Calculated properties

FeZn15Sn16Sb16As16 (P1), element: Fe | r²SCAN+rVV10, contact part | B_hf at Fe (Fermi contact term): 4.4 T